{"compound": "(100) TlSe-type TlInS2 surface", "system": "film thickness 7.7 Å", "method": "HSE06@PBE", "ionisation energy [eV]": 6.60}